Calculated properties

β-phase Ga2O3 (C2/m) at a doping level of 3.2×10²¹ cm⁻³ (Ta substituting for 8.33% of the Ga atoms), neutral impurity under periodic boundary conditions, site surrounded by 6 O, site-symmetry group m (Cs), cell held at the undoped r2SCAN lattice, without spin-orbit coupling by LAK on r²SCAN geometries (remark: not checked against measurements; dopant states pin the Fermi level, so the carrier count is an estimate) => majority-spin energy shift due to doping of the lowest-lying state of the split conduction band bottom -0.049 eV, fraction of the majority-spin conduction-band-edge spectral weight in the lowest of its split levels 68 %, energy change from undoped to doped crystal for the second-lowest majority-spin sublevel of the conduction band minimum 0.406 eV, spectral weight of the second-lowest component of the split conduction band edge, spin majority 27 %
reaction Sc(cyclo[CCHCHCHCH])(Cp)* → Sc(Cp)* + cyclo[CCHCHCHCH]* on Sc/Si-terminated ScSi(010) (axes c < a < b) by optB88-vdW//rev-vdW-DF2 (remark: this method puts whole depositions too far uphill) => reaction energy at infinite separation of the adsorbed species 1.52 eV
NiSi2 (Fm-3m), Be migration by the vacancy mechanism, on Si's site, paired with a vacancy of Si by r2SCAN meta-GGA => Bader atomic charge of beryllium in the transition-state configuration 1.55 e, transition-state beryllium magnetic moment 0 μ_B, relaxation volume at the saddle point -12.9 Å3, closest Be-Ni contact in the saddle-point configuration 2.37 Å, closest Be-Si contact in the saddle-point configuration 2.57 Å
orthorhombic Hf0.5Zr0.5O2(100)/amorphous SiO2 stack, Hf atom (bonded to 6 O at 2.00 to 2.64 Å and 1 F at 2.12 Å; bonded to the added F; 0.7 Å into the orthorhombic Hf0.5Zr0.5O2 from the interface) at an O vacancy with added F (charge 0; spin moment 1 μB; 0.7 Å into the orthorhombic Hf0.5Zr0.5O2 from the interface) in a stack by HSE06 hybrid DFT (remark: one small model of the interface; the alloy is an ordered stand-in) => net charge on Hf from ground-state IAO population analysis 1.68 e
Pca2_1 Hf0.5Zr0.5O2(111) ferroelectric capacitor with Rh(111) electrodes under short-circuit boundary conditions, 6 cation planes thick, ordered alloy, fcc Rh strained to fit the film, abrupt single-domain model, polarization counted from cubic fluorite, with 1/2 O removed for each outermost cation at its top interface, polarized away from the top interface by RPBE on r²SCAN+rVV10 geometries (remark: not checked against measurements) => out-of-plane electric field in the film (negative when opposite to the polarization) 2.2 MV/cm
otherwise H-covered Si(001)-(2×1) with SB steps (rebonded), reaction SiH3Cl(g) → SiH2Cl* + H* (dissociative adsorption) at the two atoms of the upper terrace's last dimer (bare Si and bare Si), cell cross-section 4.73 nm² parallel to the surface by transition-state theory on HSE06-D3(BJ)//r²SCAN+rVV10 with a CCSD(T) cluster correction (remark: r2SCAN+rVV10 missed its lab check on barriers) => log10 k (s⁻¹) for barrier crossing from the adsorbed state, 800 °C 8.5, log10 k (s⁻¹) for barrier crossing from the adsorbed state, 1000 °C 8.9
free-standing (001) slab of polar orthorhombic (Pca21) ZrO2 with 3 cation layers, polar axis along c, clean surfaces by r²SCAN+rVV10 (remark: not checked against measurements; it may have no barrier to the lower form; only metastable) => mean d(M–O_2c) at the P⁻ surface 1.96 Å, average Bader charge of 2-fold cation-coordinated oxygen at the negatively polarized surface -1.18 e, mean d(M–O_3c) at the P⁻ surface 2.20 Å, average Bader charge of 3-fold cation-coordinated oxygen at the negatively polarized surface -1.34 e
α-cristobalite SiO2(101) surface with 4.9 single silanol groups per nm², band of the C-C stretch of CH2 bonded to C and N (2 modes per cell) at the reacting site after the step O-H* + SiMe3(NC4H8) → O-SiMe2(NC4H8)* + CH4, cell covering 1.6 square nanometres by r²SCAN+rVV10 (remark: such values missed their lab check in r2SCAN+rVV10; the product may have lower forms) => lowest harmonic frequency in the band 962 cm-1, highest harmonic normal-mode frequency within the band 985 cm-1